[r2SCAN] tantalum trialuminide (space group I4/mmm), D0₂₂, [100] uniaxial-stress tension (transverse and shear stresses zero) (remark: past the first instability in r2SCAN): volumetric strain at a tensile strain of 13.8% = 7.7 %, volumetric strain at a tensile strain of 14.6% = 8.1 %, volumetric strain at a tensile strain of 15% = 8.1 %, volumetric strain at a tensile strain of 15.6% = 8.2 %, volumetric strain at a tensile strain of 16.2% = 7.6 %, volumetric strain at a tensile strain of 17.5% = 1.5 %
[r2SCAN] pentatungsten trisilicide (space group I4/mcm), W5Si3-type, uniaxial tension along [001], other stress components relaxed (remark: past the first instability in r2SCAN): volumetric strain at a tensile strain of 22.5% = 12.0 %, volumetric strain at a tensile strain of 25% = 13.5 %, volumetric strain at a tensile strain of 27.5% = 15.0 %, volumetric strain at a tensile strain of 30% = 16.5 %, volumetric strain at a tensile strain of 32.5% = 18.1 %, volumetric strain at a tensile strain of 35% = 19.7 %
[r2SCAN] Os (space group P63/mmc), in shear on (0001) along [1-100], other stresses relaxed: relative volume change at 1.4% shear strain = 0.0 %, relative volume change at 3.5% shear strain = 0.1 %, relative volume change at 7% shear strain = 0.3 %, relative volume change at 10.5% shear strain = 0.7 %, relative volume change at 12.2% shear strain = 0.9 %, relative volume change at 14% shear strain = 1.1 %
[r2SCAN] germanium (space group Fd-3m), ordered alloy with S substituting for 1 of 16 Ge atoms, cell formula Ge15S, SG R3m, charge 0, tensile axis [111], other σ_ij = 0: volumetric strain at a tensile strain of 15% = 9.7 %, volumetric strain at a tensile strain of 17.5% = 11.7 %, volumetric strain at a tensile strain of 20% = 13.6 %, volumetric strain at a tensile strain of 22.5% = 15.5 %
[r2SCAN] niobium trialuminide (space group I4/mmm), D0₂₂ structure, equibiaxial tension in (001), normal direction relaxed: volumetric strain under a biaxial strain of 12% = 18.9 %, volumetric strain under a biaxial strain of 14% = 20.8 %, volumetric strain under a biaxial strain of 16% = 21.1 %
[r2SCAN] Rh2Si (space group Pnma), Co2Si-type, b < a < c, (010)[001] shear, all other stress components relaxed: relative volume change at 1.4% shear strain = 0.0 %, relative volume change at 3.5% shear strain = 0.1 %, relative volume change at 7% shear strain = 0.4 %, relative volume change at 10.5% shear strain = 1.0 %, relative volume change at 12.2% shear strain = 1.4 %, relative volume change at 14% shear strain = 1.9 %
[r2SCAN] Pd2Si (space group P-62m), Fe2P-type structure, in tension along [10-10], other stresses relaxed (remark: past the first instability in r2SCAN): volumetric strain at a tensile strain of 35% = 8.5 %, volumetric strain at a tensile strain of 37.5% = 9.7 %, volumetric strain at a tensile strain of 40% = 10.8 %, volumetric strain at a tensile strain of 42.5% = 12.1 %, volumetric strain at a tensile strain of 45% = 13.4 %, volumetric strain at a tensile strain of 47.5% = 14.9 %
[r2SCAN] ZnTe (space group F-43m), in shear on (111) along [1-10], other stresses relaxed: relative volume change at 1.4% shear strain = 0.0 %, relative volume change at 3.5% shear strain = 0.0 %, relative volume change at 7% shear strain = -0.1 %, relative volume change at 10.5% shear strain = -0.2 %, relative volume change at 14% shear strain = -0.4 %, relative volume change at 17.5% shear strain = -0.7 %
[r2SCAN] AuSn (space group P63/mmc), NiAs prototype, fully relaxed shear in the (10-10)[-12-10] slip system (remark: past the first instability in r2SCAN): relative volume change at 31.5% shear strain = -0.4 %, relative volume change at 33.2% shear strain = -0.2 %, relative volume change at 35% shear strain = 0.1 %
[r2SCAN] copper (space group Fm-3m), ordered alloy with P substituting for 1 of 16 Cu atoms, Cu15P (neutral, Im-3m), loaded in tension along [110] with the transverse and shear stresses relaxed: volumetric strain at a tensile strain of 1% = 0.3 %, volumetric strain at a tensile strain of 2.5% = 0.7 %, volumetric strain at a tensile strain of 5% = 1.1 %, volumetric strain at a tensile strain of 6.2% = 1.3 %, volumetric strain at a tensile strain of 7.5% = 1.4 %, volumetric strain at a tensile strain of 8.8% = 1.4 %
[r2SCAN] dititanium nitride (space group P42/mnm), anti-rutile-type structure, in tension along [001], other stresses relaxed: volumetric strain at a tensile strain of 30% = 15.5 %, volumetric strain at a tensile strain of 32.5% = 16.6 %, volumetric strain at a tensile strain of 35% = 17.8 %
[r2SCAN] SiC (space group F-43m), under a constant hydrostatic tension of 2 GPa, in tension along [100], other stresses relaxed, stress and strain counted from the hydrostatic state: volumetric strain at a tensile strain of 15% = 10.5 %, volumetric strain at a tensile strain of 17.5% = 12.6 %, volumetric strain at a tensile strain of 20% = 15.0 %, volumetric strain at a tensile strain of 22.5% = 17.6 %, volumetric strain at a tensile strain of 25% = 20.4 %, volumetric strain at a tensile strain of 27.5% = 23.6 %